Crystal; Space group; Case; Theory; Remark; Result; lab value
L21 FeCo₂Ga; -; -; rSCAN; -; "N(E) within ~0.2 eV of EF 0.395 states/eV per atom; ⟨vF⟩ 4.918 10⁵ m/s; spin polarization near EF -6.39 %; maximum local spin moment 2.922 μB"; -
trigonal S2 Se3 Sn3 Te1; P3m1, #156; -; DFT (LDA); -; N(E) within ~0.2 eV of EF 0.169 states/eV per atom; -
CoBiSe; Pmn21; -; WC; -; N(E) within ~0.2 eV of EF 0.395 states/eV per atom; -
YHfPt4Si2; P-6m2; -; DFT (LDA); -; N(E) within ~0.2 eV of EF 0.175 states/eV per atom; -
orthorhombic Hf2 N4 Nb1 Ti1; Pmm2, #25; -; hybrid DFT (HSE06); -; N(E) within ~0.2 eV of EF 0.318 states/eV per atom; -
Ag2CuSn; Pmmm; -; DFT (PBEsol); -; "N(E) within ~0.2 eV of EF 0.296 states/eV per atom; ⟨vF⟩ 11.23 10⁵ m/s; shear modulus (VRH average) 29.24 GPa; polycrystalline Young's modulus (Hill) 80.49 GPa; unscreened plasma energy averaged over polarisation directions 8.096 eV; direction-averaged resistivity scaling figure of merit (ρ0λ) 8.882 10⁻¹⁶ Ω m²"; -
Y2CuAg; Amm2; -; BLYP; -; "N(E) within ~0.2 eV of EF 0.892 states/eV per atom; ⟨vF⟩ 3.086 10⁵ m/s"; -
orthorhombic Ca1 Cu1 In2; Cmcm, #63; 2 GPa; r2SCAN+SOC; -; N(E) within ~0.2 eV of EF 0.273 states/eV per atom; -
hexagonal Mg2 Zn6 Zr1; P6/mmm, #191; -; DFT (r2SCAN); -; N(E) within ~0.2 eV of EF 0.428 states/eV per atom; -
tetragonal Cd1 Ni1 Pt1 Zn1; I4̄m2, #119; -; DFT (PBEsol); -; "N(E) within ~0.2 eV of EF 0.340 states/eV per atom; ⟨vF⟩ 7.705 10⁵ m/s; shear modulus (VRH average) 45.71 GPa; polycrystalline Young's modulus (Hill) 125.6 GPa; c11 193.7 GPa; c12 147.4 GPa"; -
tetragonal Cu1 Pt2 Zn1; I4/mmm, #139; -; HSE12s; -; "N(E) within ~0.2 eV of EF 0.243 states/eV per atom; ⟨vF⟩ 11.51 10⁵ m/s"; -
tetragonal Ca1 Ir1 Sn1; P4/nmm, #129; -; AM05; -; N(E) within ~0.2 eV of EF 0.483 states/eV per atom; -
cubic Hf2 In1 Mg1; Fm3̄m, #225; -; hybrid DFT (HSE06); -; "N(E) within ~0.2 eV of EF 0.528 states/eV per atom; ⟨vF⟩ 4.661 10⁵ m/s"; -
Fe2Co; Fd-3m; -; hybrid DFT (HSE06); -; "N(E) within ~0.2 eV of EF 0.320 states/eV per atom; spin polarization near EF -39.51 %; maximum local spin moment 3.006 μB"; -
rhombohedral ordered In₀.₂Ga₀.₈As₀.₄Sb₀.₆; R3m, #160; [0001] axis strained uniaxially by -0.75%; DFT (r2SCAN); -; "N(E) within ~0.2 eV of EF 0.026 states/eV per atom; energy relative to the unstrained structure 0.522 meV/atom; stress along the uniaxial loading direction (positive for tension) -0.807 GPa"; -
trigonal Hf3 N4 Sc2; P3̄m1, #164; -; hybrid DFT (HSE06); -; N(E) within ~0.2 eV of EF 0.218 states/eV per atom; -
tetragonal As1 Ba1 Ga1 Rh2; I4mm, #107; -; optB88-vdW; -; N(E) within ~0.2 eV of EF 0.321 states/eV per atom; -
orthorhombic Ti₃Sn; -; -; DFT (r2SCAN); -; N(E) within ~0.2 eV of EF 0.883 states/eV per atom; -
tetragonal Cd1 Pd5; P4/mmm, #123; -; DFT (PBEsol); -; "N(E) within ~0.2 eV of EF 1.459 states/eV per atom; shear modulus (VRH average) 45.15 GPa; polycrystalline Young's modulus (Hill) 124.9 GPa; c11 241.8 GPa; c12 116.3 GPa; c13 171.8 GPa"; -
rhombohedral Ag1 Al1 Te2; R3̄m, #166; constrained to the InAlTe₂ lattice; DFT (r2SCAN); -; "N(E) within ~0.2 eV of EF 0.259 states/eV per atom; ⟨vF⟩ 3.634 10⁵ m/s; unscreened plasma energy averaged over polarisation directions 1.550 eV; intraband plasma energy for polarisation parallel to the basal plane 1.724 eV; free-carrier plasma energy in the c direction 1.123 eV; direction-averaged resistivity scaling figure of merit (ρ0λ) 79.00 10⁻¹⁶ Ω m²"; -
rhombohedral C2 Ge1 Si2; R3̄m, #166; -; DFT (r2SCAN); -; N(E) within ~0.2 eV of EF 0.177 states/eV per atom; -
La4Lu; R-3m; at 2 GPa; DFT (r2SCAN); -; N(E) within ~0.2 eV of EF 1.515 states/eV per atom; -
orthorhombic ordered LaAl₀.₅Ga₀.₅; Amm2, #38; constrained to the La₂AlSi lattice; DFT (PBEsol); -; "N(E) within ~0.2 eV of EF 0.956 states/eV per atom; ⟨vF⟩ 2.491 10⁵ m/s"; -
hexagonal Ti2 Zn1; P6̄2m, #189; -; DFT (LDA); -; N(E) within ~0.2 eV of EF 1.368 states/eV per atom; -
cubic Zn; Fm3̄m, #225; -; hybrid DFT (HSE06); -; N(E) within ~0.2 eV of EF 0.292 states/eV per atom; -
cubic Ag2 Sc1 Y1; Fm3̄m, #225; -; DFT (PBEsol); -; "N(E) within ~0.2 eV of EF 0.748 states/eV per atom; ⟨vF⟩ 4.280 10⁵ m/s; unscreened plasma energy averaged over polarisation directions 4.632 eV; direction-averaged resistivity scaling figure of merit (ρ0λ) 12.13 10⁻¹⁶ Ω m²"; -
rhombohedral ordered Al₀.₅In₀.₅S; R3̄m, #166; -; r2SCAN+rVV10; -; N(E) within ~0.2 eV of EF 0.065 states/eV per atom; -
trigonal Hf2 S3 Se3 V1; P3m1, #156; constrained to the VPt₂S₃Se₃ lattice; rVV10; -; "N(E) within ~0.2 eV of EF 0.333 states/eV per atom; spin polarization near EF 62.02 %; maximum local spin moment 1.260 μB"; -
L12 MnNi₃; -; [110] axis strained uniaxially by +2%; DFT (r2SCAN); -; "N(E) within ~0.2 eV of EF 0.487 states/eV per atom; ⟨vF⟩ 4.611 10⁵ m/s; spin polarization near EF -27.79 %; maximum local spin moment 3.635 μB; energy relative to the unstrained structure 3.580 meV/atom; stress along the uniaxial loading direction (positive for tension) 4.865 GPa"; unstrained MnNi3 (Pm-3m): ordered moment = 3.18 μB (powder, for Mn, ordered, W = 0.905, neutron diffraction)
tetragonal Au1 Ca2; I4/mmm, #139; constrained to the Ca₂Rh lattice; DFT (LDA); doubtful; N(E) within ~0.2 eV of EF 0.656 states/eV per atom; -
orthorhombic Al4 Cu1 Pt1 Y2; Amm2, #38; -; DFT (LDA); -; N(E) within ~0.2 eV of EF 0.282 states/eV per atom; -
CaMgSn; P63mc; -; DFT (LDA); -; N(E) within ~0.2 eV of EF 0.148 states/eV per atom; -